orthorhombic scandium copper boride (ScCuB) in Cmcm, neutral B vacancy, 30-atom supercell by r²SCAN+rVV10 → DOS within ~0.4 eV of EF 0.376 states/eV per atom